We ran rev-vdW-DF2 on a single palladium solute atom on a substitutional site 4.4 Å below the (110) surface of molybdenum and found that its Δz of Pd from the topmost clean-surface atoms (positive outward) is -4.39 Å, its off-center displacement of Pd is 0.02 Å, its closest palladium–molybdenum contact distance is 2.76 Å, its Bader net atomic charge Q(Pd) is -0.81 e and its largest atomic displacement in the host lattice is 0.05 Å.
We ran rev-vdW-DF2 on the surface reaction RhH(PF3)4_ads → RhH(PF3)3_ads + PF3_ads on Rh(111) with a P precoverage of 5.1 × 10¹⁴ atoms/cm² (1.57 nm² surface supercell) and found that its breaking Rh-P bond distance at the TS is 3.08 Å, its ν‡ (magnitude of the imaginary frequency, fixed slab) is 57 cm^-1, its net Bader charge of the adsorbate at the transition state is -0.08 e and its ZPE difference between transition state and initial state is -0.05 eV.
When an In atom (neighbours O at 2.06, 2.14, 2.20 and 2.21 Å; nearest metal Ga at 2.97 Å; 1.89 Å from the defect) with the most spin in its sphere at an O vacancy (charge +1; the missing O was bonded to 1 In and 2 Ga; nearest metals Ga at 1.8 Å, In at 1.9 Å, Ga at 2.9 Å, In at 3.0 Å and Zn at 3.3 Å) in amorphous In-Ga-Zn oxide (In:Ga:Zn = 4:2:3) is calculated with HSE06 on r2SCAN geometries (remark: not checked against measurements; a learned potential made the glass; this method's Ga and In couplings were 30 to 70% too small in two measured radicals; the isotropic part lacks core polarization; this form is never the stable one in HSE06), the isotropic hyperfine interaction with the indium-115 nucleus is 2969 MHz, the smallest-magnitude principal value of the ¹¹⁵In hyperfine tensor is 2886 MHz, the ¹¹⁵In hyperfine coupling tensor principal component (intermediate in magnitude) is 2889 MHz and the ¹¹⁵In hyperfine coupling tensor principal component (largest in magnitude) is 3131 MHz.
We ran ωB97M-V//PBE0-D3(BJ) on the gas-phase reaction AsH2(NEt2) → AsH2(NHEt) + C2H4 (remark: not checked against measurements) and found that its ΔH^‡(298 K), single step is 270.4 kJ/mol, its activation Gibbs energy ΔG‡ at 298 K and 1 bar for a single step is 271 kJ/mol, its activation Gibbs energy ΔG‡ at 500 K and 1 bar for a single step is 271 kJ/mol and its activation Gibbs energy ΔG‡ at 700 K and 1 bar for a single step is 270 kJ/mol.
We ran r2SCAN on r2SCAN+rVV10 geometries on a C atom (bonded to H and 2 C, and to 2 Ru of the surface) of intact adsorbed Ru(EtCp)2 on clean (110)-oriented RuAl surface (surface coverage 1.00 nm⁻²) (remark: partly dissociated, with a bond stretched by over 18%; at best metastable, as a reacted form is lower) and found that its ground-state Bader charge of C is -0.23 e, its Bader atomic charge q(C) in the core-hole final state, hole charge counted is -1.10 e and its number of electrons gained by the adsorbate on core-hole formation from Bader analysis, which overestimates the charge transfer is 0.93.
When a Si atom (bonded to O and 3 C) of intact adsorbed SiMe3(OMe) on bare Cu(111) (coverage 1.14 per nm²) is calculated with r2SCAN ΔSCF on r2SCAN+rVV10 geometries (remark: not checked against measurements; the hole is probably overscreened in this small cell), the core-level Si 2p3/2 binding-energy shift (relative to Si bonded to O and 3 C in gaseous SiMe3(OMe), after adding the adsorbate-free surface's work function) is -0.24 eV and the final-state (screening) part of the Si 2p3/2 shift (relative to Si bonded to O and 3 C in gaseous SiMe3(OMe), after adding the adsorbate-free surface's work function) is -1.58 eV.
We ran RPBE//r2SCAN+rVV10 on the removal of one surface atom as GaF3(g) on initially bare GaN(10-10) surface at HF coverage of 6.1 nm⁻² (surface unit cell of 0.99 nm²) (remark: not checked against measurements; an upper bound) and found that its energy of removal at the most favourable site found, using surface ligands where any are needed is 5.39 eV.
When the gas-phase electron-impact dissociative ionization e + NbFCl2 → NbFCl⁺ + Cl + 2e is calculated with r2SCAN-D4//ωB97X-D3(BJ) (remark: not checked against measurements), the 0 K thermochemical threshold energy is 12.63 eV.